DFT results

crystal, system, functional, remark, result
S replacing Al at the Σ7 (321) symmetric tilt boundary about [-111] in CsCl-type RuAl, "lowest-energy site, one solute atom per 1.00 nm²", r²SCAN, -, shortest S-Ru distance from the solute 2.24 Å; shortest S-Al distance from the solute 2.74 Å; q_Bader of the S solute -0.64 e; site volume of the S solute from Voronoi tessellation 11.6 Å3
S_Al at the RuAl(110)//Ti(0001) CSL interface, "most stable site, solute coverage 1 per 1.26 nm², surface-cell ratio 10:18, rotation angle 5.3°, Ti strain -2.2% and -4.2%", r²SCAN, "an idealized interface, with no sites tried inside the Ti", shortest S-Ru distance from the solute 2.29 Å; shortest S-Ti distance from the solute 2.45 Å; shortest S-Al distance from the solute 2.86 Å; Hirshfeld-projected local moment on the S impurity atom 0.00 μ_B; site volume of the S solute from Voronoi tessellation 12.7 Å3